crystal & space group & system & method & remark & result \\
\hline
clean anatase TiO$_2$(101) & - & O atom (bonded to H and O; donating an H bond to O) of intact adsorbed H2O2, adsorbed at a surface density of 0.86 × 10¹⁴ per cm² & HSE06 ΔSCF on r2SCAN+rVV10 geometries & not checked against measurements; less sure, as electrons probably drifted into a level that the hole pulls down & chemical shift ΔE$_b$ of the O 1s photoelectron line, referred to O attached to H and a second O in gas-phase H$_2$O$_2$ -1.65 eV \\
hafnium zirconate & Pc & Y-on-Hf substitution paired with a W-on-Hf substitution, polar orthorhombic phase, Hf and Zr in alternate (001) planes, charge +1, atom: O with 1 W at 1.82 Å, 1 Zr at 2.36 Å and 1 Y at 2.40 Å, 1.8 Å from the defect & r2SCAN ΔSCF & such values missed their lab check & O 1s core-level shift relative to the same site in the perfect crystal 1.16 eV; O 1s binding energy minus its site-averaged value in the defect-free lattice 0.94 eV; initial-state component of the oxygen 1s XPS chemical shift, referenced to the same crystallographic site in the defect-free host 1.55 eV; final-state contribution to the O 1s core-level shift relative to the same site in the perfect crystal -0.39 eV \\
a-In–Ga–Zn–O with cation ratio In:Ga:Zn = 2:1:3 & - & O atom (neighbours Zn at 2.04 Å (which has 5 O), In at 2.07 Å (4 O), In at 2.12 Å (5 O), Zn at 2.14 Å (5 O); 2.73 Å from the defect) at an O vacancy (charge 0; the missing O was bonded to 2 In and 1 Zn; nearest metals In at 1.7 Å, In at 2.2 Å, Zn at 2.4 Å, In at 3.0 Å and In at 3.1 Å) & r2SCAN ΔSCF & not checked against measurements; a learned potential made the glass & O 1s core-level binding energy shift relative to the O average in the defect-free film -0.15 eV \\
amorphous ZrO$_2$/amorphous Al$_2$O$_3$ heterostructure & - & O atom (bonded to 1 H at 1.01 Å, 1 Al at 1.82 Å and 1 Zr at 2.41 Å; bonded to the added H; 1.0 Å into the amorphous Al2O3 from the interface) at interstitial H (charge +1; 1.8 Å into the amorphous Al2O3 from the interface) in a stack & HSE06 ΔSCF & atoms' shifts narrowly missed their lab check; one small model of the interface; includes this model's interface dipole & ΔE$_B$(O 1s) referenced to the average line position inside the a-ZrO$_2$ layer without the defect 2.22 eV \\
SiO$_2$-on-Si(001) system compressed by 1.5% along both in-plane axes & - & O atom (bonded to 2 Si at 1.63 to 1.72 Å with an angle of 135°; 2.9 Å from the defect's centre; 0.5 Å into the Si from the interface) at a Si vacancy (charge -2; 2.1 Å into the Si from the interface) in a stack & HSE06 ΔSCF & atoms' shifts narrowly missed their lab check; one small model of the interface & O 1s binding energy shift with respect to the same atom without the defect -1.47 eV \\
amorphous oxide of In and Zn in the atomic ratio 1:3 & - & O atom (neighbours Zn at 1.89 Å (which has 3 O), Zn at 1.91 Å (4 O), Zn at 1.92 Å (4 O); 2.89 Å from the defect) at an O vacancy holding one H (charge -1; as H on metal; the missing O was bonded to 1 In and 3 Zn; nearest metals Zn at 1.5 Å, Zn at 1.9 Å, In at 2.2 Å, Zn at 2.7 Å and Zn at 2.9 Å) & r2SCAN ΔSCF & not checked against measurements; a learned potential made the glass; it may ionize in a larger cell; metals trap two of the electrons, and in HSE06 such forms are almost never as stable as charge +1; without the cell's charged background, about 0.2 eV higher per unit of positive charge & O 1s core-level binding energy shift relative to the O average in the defect-free film -0.11 eV \\
a-In–Ga–Zn–O with cation ratio In:Ga:Zn = 3:1:2 & - & O atom (of those within 4 Å) whose 1s level changes most at an O vacancy (charge 0) & HSE06 ΔSCF on r2SCAN geometries & not checked against measurements; a learned potential made the glass; some sites may ionize in a larger cell; some sites include a lasting rearrangement of the glass & mean O 1s core-level binding-energy shift over 24 sites (relative to the O mean in the defect-free film) 0.01 eV; O 1s BE shift vs. the defect-free film's O mean (lowest of 24 sites) -0.56 eV; XPS binding-energy shift of O 1s from the oxygen average in the defect-free film (highest value among 24 sites) 0.74 eV; 1σ scatter in ΔE$_B$(O 1s) over 24 sites 0.38 eV; ΔBE(O 1s) vs. the defect-free film's O mean, avg. of the 5 sites bonded to 3 In + 1 Zn -0.29 eV; ΔE$_B$(O 1s) relative to the O average in the defect-free film (mean of the 5 sites coordinated to 1 In, 1 Ga and 2 Zn) 0.20 eV \\
amorphous Ga-Zn oxide (Ga:Zn = 2:1) & - & O atom (neighbours Ga at 1.83 Å (which has 4 O), Ga at 1.87 Å (4 O), Zn at 1.97 Å (4 O); 2.84 Å from the defect) at an O vacancy holding one H (charge +1; as H on metal; the missing O was bonded to 3 Ga; nearest metals Ga at 1.8 Å, Ga at 1.9 Å, Ga at 2.9 Å, Ga at 3.5 Å and Zn at 3.5 Å) & HSE06 ΔSCF on r2SCAN geometries & not checked against measurements; a learned potential made the glass; without the cell's charged background, about 0.2 eV higher per unit of positive charge & O 1s core-level binding energy shift relative to the O average in the defect-free film 0.51 eV \\
sapphire (aluminum(III) oxide) & - & Y-on-Al substitution paired with a Ga-on-Al substitution, charge -2, atom: O with 2 Al at 1.74 to 1.75 Å and 1 Y at 2.15 Å, 2.1 Å from the defect & HSE06 ΔSCF on r2SCAN geometries & such values missed their lab check & O 1s binding energy shift with respect to the pristine bulk -2.68 eV \\
amorphous oxide of Ga and Zn in the atomic ratio 1:2 & - & O atom (neighbours Zn at 1.86 Å (which has 3 O), Zn at 1.95 Å (4 O), Zn at 1.96 Å (4 O), Zn at 2.08 Å (4 O)), undefected host, quenched structure no. 6 & r2SCAN ΔSCF & not checked against measurements; a learned potential made the glass & O 1s core-level binding energy shift relative to the O average in the defect-free film -0.19 eV \\
amorphous ZrO$_2$/amorphous SiO$_2$ heterostructure & - & O atom (bonded to 1 Si at 1.63 Å and 2 Zr at 2.20 to 2.26 Å; 4.5 Å from the defect's centre; 0.9 Å into the amorphous ZrO2 from the interface) at an O vacancy (charge 0; 3.1 Å into the amorphous SiO2 from the interface) in a stack & HSE06 ΔSCF & atoms' shifts narrowly missed their lab check; one small model of the interface & ΔE$_B$(O 1s) referenced to the average line position inside the a-ZrO$_2$ layer without the defect 0.81 eV \\
beta-Ga2O3 & C2/m & Ca on Ga's site next to interstitial Ga, charge 0, on the Ga site with 6 O at 1.94 to 2.07 Å, atom: O with 2 Ga at 1.79 to 1.86 Å and 1 Ca at 2.17 Å, 2.2 Å from the defect & HSE06 ΔSCF on r2SCAN geometries & such values missed their lab check & O 1s core-level shift relative to the same site in the perfect crystal -0.95 eV; O 1s binding energy minus its site-averaged value in the defect-free lattice -1.18 eV \\
amorphous oxide of In and Zn in the atomic ratio 1:2 & - & O atom (neighbours Zn at 1.98 Å (which has 4 O), In at 2.18 Å (5 O), In at 2.23 Å (6 O), Zn at 2.24 Å (3 O); 3.2 Å from the defect) at an O vacancy (charge 0; the missing O was bonded to 3 Zn; nearest metals Zn at 1.5 Å, Zn at 1.7 Å, Zn at 1.7 Å, Zn at 2.9 Å and Zn at 3.2 Å) & LAK ΔSCF on r2SCAN geometries & not checked against measurements; a learned potential made the glass & O 1s core-level binding energy shift relative to the O average in the defect-free film -0.10 eV \\
simulation model 2 of a non-crystalline SiO$_2$ layer over non-crystalline InGaZnO$_4$ & - & O atom (bonded to 2 Ga at 1.83 to 1.85 Å and 1 Zn at 2.11 Å; 2.6 Å from the defect's centre; 3.2 Å into the amorphous InGaZnO4 from the interface) at an O vacancy with 2 N in place of 2 O beside it (charge +6; 4.0 Å into the amorphous InGaZnO4 from the interface) in a stack & PBEsol ΔSCF on HSE06 geometries & atoms' shifts narrowly missed their lab check; one small model of the interface; includes a wider rearrangement of the stack; an unsure alignment; atoms move off their sites; the defect has rebonded away from its first site; a final state kept from drawing electrons into an empty level & ΔE$_B$(O 1s) referenced to the average line position inside the a-InGaZnO$_4$ layer without the defect 1.38 eV; initial-state component of the O 1s binding-energy shift, referenced to the average peak position inside the pristine a-InGaZnO$_4$ 1.25 eV; final-state contribution to the O 1s core-level shift relative to the mean line inside defect-free amorphous InGaZnO$_4$ 0.13 eV \\
Hf0.5Zr0.5O2/SiO2 on Si(001) & - & O atom (bonded to 1 Si at 1.63 Å and 1 Zr at 1.94 Å with an angle of 130°; 3.1 Å from the defect's centre; 2.2 Å into the amorphous SiO2 from the SiO2/Hf0.5Zr0.5O2 interface nearest the channel's lower face) at interstitial H (charge -1; 2.5 Å into the amorphous SiO2 from the SiO2/Hf0.5Zr0.5O2 interface nearest the channel's lower face) in a stack & PBEsol ΔSCF on HSE06 geometries & atoms' shifts narrowly missed their lab check; one small model of the interface; atoms move off their sites; a final state kept from drawing electrons into an empty level & O 1s binding energy shift with respect to the same atom without the defect 0.07 eV; initial-state part of the defect-induced O 1s BE shift (same atom, with vs. without the defect) 0.10 eV; O 1s ΔBE, final-state part (with defect minus without, same atom) -0.03 eV \\
amorphous Ga-Zn oxide (Ga:Zn = 5:1) & - & O atom (neighbours Ga at 1.83 Å (which has 4 O), Ga at 1.92 Å (5 O), Ga at 2.05 Å (5 O)), defect-free, quenched sample 6 & HSE06 ΔSCF on r2SCAN geometries & not checked against measurements; a learned potential made the glass & O 1s core-level binding energy shift relative to the O average in the defect-free film -0.11 eV \\
amorphous oxide of In and Zn in the atomic ratio 2:1 & - & O atom (neighbours Zn at 1.93 Å (which has 4 O), Zn at 2.02 Å (4 O), Zn at 2.06 Å (4 O), In at 2.14 Å (5 O)), undefected host, quenched structure no. 8 & r2SCAN ΔSCF & not checked against measurements; a learned potential made the glass & O 1s core-level binding energy shift relative to the O average in the defect-free film 0.45 eV \\
monoclinic HfO$_2$(010) with molybdenum(110) top and bottom electrodes & - & O atom (bonded to 4 Hf at 2.10 to 2.33 Å; 2.4 Å from the defect's centre; 4.1 Å into the monoclinic HfO2(010) from the electrode's outer plane) at H on O's site (1.8 Å into the monoclinic HfO2(010) from the electrode's outer plane) in a stack & LAK ΔSCF on r2SCAN geometries & atoms' shifts narrowly missed their lab check; one small model of the interface; atoms move off their sites; the shift's zero is unsure by a few tenths of an eV & O 1s binding energy shift referenced to the average in defect-free monoclinic HfO$_2$(010) at 3–5.5 Å from the metal 0.04 eV \\
reduced-density amorphous InGaZnO$_4$ (ρ = 4.75 g cm⁻³) & - & O atom (neighbours Ga at 1.86 Å (which has 4 O), In at 2.11 Å (5 O), In at 2.11 Å (5 O); 2.7 Å from the defect) at an O vacancy holding two H (charge 0; as two H on metals; the missing O was bonded to 2 In, 1 Ga and 1 Zn; nearest metals In at 2.0 Å, Ga at 2.3 Å, Zn at 2.6 Å, In at 2.6 Å and Zn at 3.5 Å) & r2SCAN ΔSCF & not checked against measurements; a learned potential made the glass; includes a lasting rearrangement of the glass & O 1s core-level binding energy shift relative to the O average in the defect-free film 0.14 eV \\
HfO$_2$($\bar{1}$11) (monoclinic, hydroxylated, 2.3 terminal OH + 2.3 bridging OH + 2.3 H$_2$O per nm²) & - & O atom (in C5HF6O2; bonded to C; accepting 2 H bonds from O) of reacted hexafluoroacetylacetone (enol) (split into C5HF6O2 (on Hf) and H (on O)), adsorbed at a surface density of 0.76 × 10¹⁴ per cm² & PBEsol ΔSCF on r2SCAN+rVV10 geometries & not checked against measurements; other products may be lower & O 1s CLBE shift referenced to the O bonded to C in the free Hhfac molecule -2.09 eV \\
HfSiO$_4$/Si(001) & - & O atom (bonded to 2 Si at 1.61 to 1.68 Å with an angle of 135°; 1.6 Å from the defect's centre; 0.1 Å into the Si from the interface) at a Si dangling bond (backed by two Si and one O) (charge +1; 1.0 Å into the Si from the interface) in a stack & r2SCAN ΔSCF on HSE06 geometries & atoms' shifts narrowly missed their lab check; one small model of the interface; includes this model's interface dipole & ΔE$_B$(O 1s) referenced to the average line position inside the a-HfSiO$_4$ layer without the defect 0.31 eV \\
a-In–Ga–Zn–O with cation ratio In:Ga:Zn = 4:1:1 & - & O atom (of those within 4 Å) whose 1s level changes most at an O vacancy (charge 0) & HSE06 ΔSCF on r2SCAN geometries & not checked against measurements; a learned potential made the glass; some sites may ionize in a larger cell; some sites aren't minima in HSE06; some sites include a lasting rearrangement of the glass & mean O 1s core-level binding-energy shift over 25 sites (relative to the O mean in the defect-free film) 0.08 eV; O 1s BE shift vs. the defect-free film's O mean (lowest of 25 sites) -0.84 eV; XPS binding-energy shift of O 1s from the oxygen average in the defect-free film (highest value among 25 sites) 1.28 eV; 1σ scatter in ΔE$_B$(O 1s) over 25 sites 0.51 eV; ΔBE(O 1s) vs. the defect-free film's O mean, avg. of the 4 sites bonded to 2 In + 1 Ga 0.25 eV; ΔBE(O 1s) vs. the defect-free film's O mean, avg. of the 3 sites bonded to 2 In + 1 Zn -0.49 eV \\
a-In–Ga–Zn–O with cation ratio In:Ga:Zn = 1:4:1 & - & O atom (neighbours Ga at 1.84 Å (which has 3 O), Ga at 2.11 Å (4 O), Ga at 2.16 Å (6 O), Ga at 2.19 Å (5 O); 2.23 Å from the defect) at an O vacancy holding one H (charge -1; as H on metal; the missing O was bonded to 1 In and 3 Ga; nearest metals Ga at 1.8 Å, Ga at 2.0 Å, In at 2.5 Å, Ga at 2.5 Å and Ga at 3.1 Å) & r2SCAN ΔSCF & not checked against measurements; a learned potential made the glass; metals trap two of the electrons, and in HSE06 such forms are almost never as stable as charge +1; without the cell's charged background, about 0.2 eV higher per unit of positive charge & O 1s core-level binding energy shift relative to the O average in the defect-free film -0.57 eV \\
a-In–Ga–Zn–O with cation ratio In:Ga:Zn = 2:1:2 & - & O atom (neighbours Ga at 1.85 Å (which has 4 O), Ga at 1.85 Å (4 O), In at 2.31 Å (5 O); 2.44 Å from the defect) at an O vacancy (charge 0; the missing O was bonded to 2 In and 2 Ga; nearest metals In at 1.9 Å, Ga at 2.1 Å, Ga at 2.2 Å, In at 2.4 Å and Zn at 2.9 Å) & LAK ΔSCF on r2SCAN geometries & not checked against measurements; a learned potential made the glass; it may ionize in a larger cell & O 1s core-level binding energy shift relative to the O average in the defect-free film 0.21 eV \\
nitrided SiO2 on Si0.75Ge0.25(110) strained to Si & - & O atom (bonded to 2 Si at 1.61 to 1.64 Å with an angle of 159°; 3.1 Å from the defect's centre; 0.7 Å into the amorphous SiO2 from the interface) at a Si dangling bond (backed by two Si and one Ge) (charge 0; spin moment 1 μB; 0.7 Å into the Si0.75Ge0.25 from the interface) in a stack & PBEsol ΔSCF on HSE06 geometries & atoms' shifts narrowly missed their lab check; one small model of the interface; the mean of any spin-split line & O 1s binding energy shift with respect to the same atom without the defect -0.04 eV \\
a-In–Ga–Zn–O with cation ratio In:Ga:Zn = 1:2:1 & - & O atom (neighbours Zn at 1.99 Å (which has 4 O), Zn at 2.02 Å (5 O), In at 2.09 Å (5 O), In at 2.11 Å (6 O); 2.61 Å from the defect) at an O vacancy holding one H (charge +1; as H on metal; the missing O was bonded to 1 In and 2 Ga; nearest metals Ga at 1.6 Å, Ga at 2.8 Å, In at 2.8 Å, In at 2.9 Å and Zn at 3.2 Å) & HSE06 ΔSCF on r2SCAN geometries & not checked against measurements; a learned potential made the glass; without the cell's charged background, about 0.2 eV higher per unit of positive charge & O 1s core-level binding energy shift relative to the O average in the defect-free film -0.40 eV \\
amorphous oxide of Ga and Zn in the atomic ratio 1:1 & - & O atom (of those within 4 Å) whose 1s level changes most at an O vacancy (charge +2) & r2SCAN ΔSCF & not checked against measurements; a learned potential made the glass; without the cell's charged background, about 0.2 eV higher per unit of positive charge; most sites include a lasting rearrangement of the glass & mean O 1s core-level binding-energy shift over 36 sites (relative to the O mean in the defect-free film) 0.43 eV; O 1s BE shift vs. the defect-free film's O mean (lowest of 36 sites) -1.02 eV; XPS binding-energy shift of O 1s from the oxygen average in the defect-free film (highest value among 36 sites) 1.34 eV; ΔBE(O 1s) vs. the defect-free film's O mean, avg. of the 12 sites bonded to 2 Ga + 1 Zn 0.39 eV; ΔBE(O 1s) vs. the defect-free film's O mean, avg. of the 3 sites bonded to 2 Ga + 2 Zn 0.49 eV; O 1s BE shift vs. the defect-free film's O mean (average of the 5 sites with 3 Ga as bonded neighbors) 0.91 eV \\
bare C54-TiSi2(001) & - & O atom (bonded to C and Si, and to Ti of the surface; one of 2 alike) of intact adsorbed Si(OEt)4, coverage 0.64 per nm² & RPBE ΔSCF on r2SCAN+rVV10 geometries & not checked against measurements; the thin slab distorts; the surface is metastable, as it has a lower form & core-level O 1s binding-energy shift (relative to O bonded to C and Si in gaseous Si(OEt)4, after adding the adsorbate-free surface's work function) -2.10 eV \\
amorphous Al$_2$O$_3$/amorphous InGa$_3$Zn$_2$O$_8$ heterostructure & - & O atom (bonded to 2 Al at 1.78 to 1.94 Å, 1 Zn at 1.99 Å and 1 Ga at 2.29 Å; 0.5 Å into the amorphous Al2O3 from the interface) in a stack & HSE06 ΔSCF & atoms' shifts narrowly missed their lab check; one small model of the interface & O 1s binding energy shift relative to the average inside the amorphous Al$_2$O$_3$ 0.12 eV \\
amorphous oxide of In and Zn in the atomic ratio 1:1 & - & O atom (neighbours Zn at 1.87 Å (which has 3 O), Zn at 1.94 Å (4 O), Zn at 2.03 Å (4 O), Zn at 2.14 Å (4 O); 2.28 Å from the defect) at an O vacancy (charge +2; the missing O was bonded to 1 In and 2 Zn; nearest metals Zn at 2.1 Å, Zn at 2.1 Å, In at 2.5 Å, In at 3.4 Å and Zn at 3.5 Å) & HSE06 ΔSCF on r2SCAN geometries & not checked against measurements; a learned potential made the glass; without the cell's charged background, about 0.2 eV higher per unit of positive charge & O 1s core-level binding energy shift relative to the O average in the defect-free film 0.62 eV \\
clean Cu(100) & - & O atom (bonded to N, and to Cu of the surface) of intact adsorbed N2O, adsorbed at a surface density of 0.99 × 10¹⁴ per cm² & RPBE ΔSCF on r2SCAN+rVV10 geometries & not checked against measurements; at best metastable, as a reacted form is lower & O 1s binding energy shift relative to O bonded to N in gas-phase N$_2$O (work function of the adsorbate-free surface added) -7.06 eV \\
alpha-quartz silicon(IV) oxide & P3$_2$21 & Mg-on-Si substitution paired with a B-on-Si substitution, charge -1, atom: O with 1 O at 1.57 Å, 1 Si at 1.82 Å and 1 Mg at 1.92 Å, part of the defect & r2SCAN ΔSCF & such values missed their lab check; less sure, as charge may have moved towards the hole & O 1s binding energy shift with respect to the pristine bulk -0.78 eV; final-state relaxation contribution to the O 1s BE shift from the perfect-lattice value -0.65 eV \\